First-principles data

We ran r2SCAN on a sulfur dopant on a carbon site (S_C) (site 3 of 3) in Nb2Hf3C5 [C2/m, monoclinic] (1 of 15 replaced) and found that its substitutional energy is -0.3 eV. When NbTi3N4 [I4/mmm, tetragonal] is calculated with PBE, the calculated bandgap is 0.0 eV. We ran r2SCAN+D3(BJ) on a neutral S interstitial in Li2S [I4/mmm] (under -1% of biaxial strain in the (001) plane, 48-atom cell, S-rich) (remark: doubtful: it includes the strain energy of another functional's geometry) and found that its defect formation enthalpy ΔHf is 1.5 eV. We ran PBE+D3(BJ) on the (10-11) surface of t-tellurium (14.8 Å thick layer) and found that its vacuum work function is 5.2 eV. As measured, Te (A8, P3121) has a work function of 4.76 eV (photoelectric). When the (0001) surface of hexagonal sodium bismuthide [P6_3/mmc, hexagonal] (19.3 Å thick layer) is calculated with LDA, the ionization potential (IP) is 2.6 eV. We ran PBE+D3 on the (111) surface of vacancy-ordered double perovskite cesium tin(IV) iodide (20.0 Å thick layer) and found that its ionization potential (IP) is 5.6 eV. Experiment gives Cs2SnI6 (Fm-3m) an ionisation energy of 5.92 eV (approximate value, X-ray photoelectron spectroscopy). We ran PBEsol on the (110) surface of Al3NiRu [I4mm, tetragonal] (4.3 Å thick layer) and found that its E_surf is 1.8 J/m². When a copper dopant on an iron site (Cu_Fe) in FeVB2 [Amm2, orthorhombic] (1 of 7 replaced) is calculated with PBE, the average DOS within approximately ±0.4 eV of the Fermi level is 0.552 states/eV per atom, the spin polarization P close to the Fermi level is -4.32 %, the net spin magnetisation per cell is 10.4 μ_B and the largest single-site spin moment (m_max) is 1.601 μ_B. We ran r2SCAN on Ca3La3CdPb [R-3m] and found that its formation energy is -0.3 eV per atom. When MoWNb [Fmm2, orthorhombic] is calculated with r2SCAN, the average DOS within approximately ±0.2 eV of the Fermi level is 0.466 states/eV per atom and the ⟨vF⟩ is 8.093 10⁵ m/s. When a neutral Re interstitial in Re3MoO12 [P4/mmm] (32-atom cell, from the pure elements) is calculated with LDA (remark: doubtful: it includes the strain energy of another functional's geometry), the defect formation enthalpy ΔHf is 2.5 eV. We ran SevenNet-l3i5 (machine-learned potential) on MoNbN2 [P-6m2, hexagonal] and found that its lowest ω_opt(Γ) (< 0 if imaginary) is 113.8 cm-1.